clean (0001) surface of ruthenium, surface Ru atom (bonded to 9 Ru, and to O of the adsorbate; 0.1 Å above the adsorbate-free surface's top heavy atom) beside intact adsorbed acetic acid, surface coverage 0.99 nm⁻² by r2SCAN on r2SCAN+rVV10 geometries => Bader charge of Ru (ground state) 0.14 e, Bader charge of Ru (with the core hole, counting its charge) -0.14 e